Relaxed structures from a DFT study of S on O's site next to Ti on Hf's site in HfO2 (P21/c); on the O site with 3 Hf at a mean 2.08 Å

They can include metastable forms, forms that only their symmetry keeps from distorting, and reference structures, such as a clean host or a free molecule. Many lattices were held, and may come from another functional. Learned potentials proposed many of the starting structures, and made any amorphous part.

A supercell with the defect (47 Hf, 95 O, 1 S and 1 Ti atoms, charge +1, net moment 1 μB), relaxed in HSE06:
144
Lattice="-4.2489 10.3633 -5.2169 4.2489 10.3633 5.2169 11.0918 -5.1816 -5.2374" pbc="T T T"
Ti 7.62 5.058 -8.825
O 6.1 6.415 -7.942
O 6.647 3.819 -7.712
O 6.617 9.043 -7.73
O 8.465 0.847 -7.028
O 8.401 5.889 -6.953
O 3.34 6.04 -7.017
O 8.475 11.22 -7.037
Hf 5.082 10.136 -6.765
Hf 5.058 4.981 -6.735
Hf 7.295 7.561 -6.36
Hf 7.306 2.345 -6.281
Hf 2.188 7.567 -6.309
O 9.043 3.426 -6.055
O 9.037 8.622 -6.085
O 9.056 -1.746 -6.034
O 3.899 3.451 -6.004
O 3.904 8.641 -6.024
O -1.209 8.652 -6.011
O 10.918 -3.924 -5.389
O 10.857 1.252 -5.352
O 10.847 6.423 -5.361
O 5.739 1.241 -5.331
O 5.727 6.442 -5.334
O 0.613 6.463 -5.331
O 5.733 11.614 -5.349
O 10.85 11.619 -5.347
O 0.622 11.659 -5.32
O 6.217 3.921 -5.116
O 1.095 9.13 -5.111
O 6.225 9.092 -5.131
O 8.043 6.904 -4.46
O 8.053 1.714 -4.42
O 2.929 6.904 -4.413
O 2.924 12.104 -4.423
O 8.03 12.063 -4.447
Hf -0.472 7.977 -4.156
Hf 9.755 7.984 -4.167
Hf 9.81 -2.431 -4.143
Hf 4.648 2.799 -4.136
Hf 9.772 2.803 -4.149
Hf 4.657 7.979 -4.147
Hf 9.713 13.13 -4.149
Hf 4.66 13.175 -4.147
Hf -0.244 13.264 -4.105
Hf 6.884 0.191 -3.7
Hf 12.014 0.228 -3.719
Hf 1.761 5.408 -3.699
Hf 6.876 5.401 -3.712
Hf 11.989 5.399 -3.709
Hf 1.782 10.581 -3.699
Hf 6.859 10.564 -3.71
Hf 11.976 10.567 -3.708
Hf 6.876 15.757 -3.705
S -2.498 12.341 -3.59
O 8.592 -0.904 -3.434
O 3.457 4.29 -3.382
O 8.597 4.316 -3.44
O -1.765 9.5 -3.441
O 3.48 9.493 -3.421
O 8.591 9.489 -3.437
O 8.573 14.637 -3.4
O 3.497 14.699 -3.427
O 5.308 1.327 -2.722
O 10.433 1.341 -2.743
O 0.194 6.515 -2.729
O 5.296 6.502 -2.723
O 10.425 6.522 -2.747
O 0.229 11.713 -2.717
O 5.302 11.691 -2.739
O 10.416 11.697 -2.729
O 5.312 16.886 -2.734
O 5.783 -1.33 -2.504
O 0.667 3.847 -2.514
O 5.781 3.842 -2.51
O 10.905 3.852 -2.522
O 0.61 9.03 -2.527
O 5.785 9.02 -2.509
O 10.9 9.029 -2.515
O 0.74 14.234 -2.497
O 5.787 14.202 -2.506
O 7.619 0.863 -1.826
O 2.486 6.029 -1.788
O 7.62 6.062 -1.828
O 12.73 6.051 -1.83
O 2.503 11.219 -1.803
O 7.615 11.235 -1.83
O 2.524 16.441 -1.809
O 2.481 0.884 -1.739
Hf 4.215 -0.196 -1.524
Hf -0.91 4.971 -1.522
Hf 4.211 4.961 -1.527
Hf 9.339 4.977 -1.548
Hf -0.876 10.127 -1.506
Hf 4.224 10.148 -1.531
Hf 9.329 10.143 -1.546
Hf -0.891 15.349 -1.534
Hf 4.236 15.334 -1.539
Hf 1.282 2.423 -1.165
Hf 6.47 2.376 -1.119
Hf 11.541 2.374 -1.11
Hf 1.326 7.557 -1.087
Hf 6.44 7.558 -1.096
Hf 11.565 7.56 -1.095
Hf 1.341 12.734 -1.073
Hf 6.443 12.732 -1.09
Hf 1.332 17.919 -1.078
O 13.281 3.45 -0.823
O 8.18 3.455 -0.83
O 3.045 8.638 -0.818
O 8.153 8.656 -0.807
O 3.052 13.827 -0.82
O 3.05 3.403 -0.729
O 9.995 6.441 -0.128
O 4.872 6.455 -0.113
O 4.874 11.624 -0.126
O 0.272 3.934 0.1
O 10.476 3.925 0.095
O 5.43 3.983 0.079
O 0.241 9.11 0.099
O 5.35 9.118 0.12
O 10.475 9.098 0.096
O 0.237 14.284 0.105
O 5.353 14.307 0.103
O 0.22 19.465 0.181
O 7.196 6.929 0.788
O 12.321 6.875 0.779
O 2.044 6.953 0.809
O 2.064 12.094 0.798
O 7.174 12.077 0.812
O 2.061 17.266 0.81
Hf 3.784 8 1.083
Hf 8.912 8.004 1.074
Hf 3.782 13.179 1.056
Hf 6.047 5.454 1.526
Hf 6.004 10.577 1.532
O 2.75 4.462 1.743
O 2.627 9.517 1.801
O 7.721 9.503 1.823
O 2.615 14.682 1.801
O 4.47 6.55 2.507
O 4.445 11.717 2.47
O 4.917 9.051 2.756
Hf 3.35 10.16 3.701
